Simulation summary

low-density a-InGaZnO4 (ρ = 5.53 g/cm³), Ga atom (bonded to 5 O; 3.25 Å from the defect) at interstitial H (charge -1; as H on metal; nearest metals Zn at 1.6 Å, Zn at 2.0 Å, Zn at 2.6 Å, Ga at 3.1 Å and Ga at 3.2 Å) by r2SCAN (remark: such values missed their lab check; a learned potential made the glass; usually not the lowest form at this charge) => ⁷¹Ga QCC (C_Q) -14.5 MHz, EFG tensor asymmetry 0.68